DFT results

| crystal | space group | case | method | remark | calculated VBM–CBM gap [eV] |
|---|---|---|---|---|---|
| Fe$_2$PtPd | #123 | ε$_{biax}$ = +2.4% in the (001) plane, all other strains zero | HISS | doubtful: it relaxed to a cell whose proportions differ from the given one's by over 8% | 0.00 |